DFT results

Crystal & Symmetry & Case & Method & Remark & Thermopower S with 1e+18 carriers/cm³ at room temperature [μV K⁻¹] & Thermopower S with 1e+19 carriers/cm³ at room temperature [μV K⁻¹] & Thermopower S with 1e+20 carriers/cm³ at room temperature [μV K⁻¹] & Thermopower S with 1e+21 carriers/cm³ at room temperature [μV K⁻¹] \\
\hline
InBiSe₂ & C2/m & conduction-band electrons & r2SCAN with spin–orbit coupling & The undoped crystal's own electrons and holes change the coefficient by 10 μV/K or more up to 10²⁰ per cm³ at 300 K, up to 10²⁰ at 600 K and up to 10²⁰ at 900 K, and the second set's often at heavier doping and lower temperature too. Those values, of which some even have their sign reversed, hang on the overlap, and on giving electrons and holes the same relaxation time. r2SCAN can close a real gap. HSE06 gives these bands no gap & 21 & 20 & 4 & -18 \\
Cu3AsO4 & P-43m & electrons & r2SCAN with spin–orbit coupling & The undoped crystal's own electrons and holes change the coefficient by 10 μV/K or more up to 10²¹ per cm³ at 300 K, up to 10²¹ at 600 K and up to 10²¹ at 900 K, and the second set's often at heavier doping and lower temperature too. Those values, of which some even have their sign reversed, hang on the overlap, and on giving electrons and holes the same relaxation time. r2SCAN can close a real gap. HSE06 gives these bands a gap of 0.36 eV & 7 & 7 & 6 & -10 \\
ordered Ba₀.₂₅Sr₀.₇₅TiO₃ & P4/mmm & hole transport & HSE06 with spin–orbit coupling & - & 709 & 511 & 317 & 140 \\
Ba6TeSe2S3 & C2/m & electrons & HSE06 with spin–orbit coupling & - & -495 & -300 & -126 & -30 \\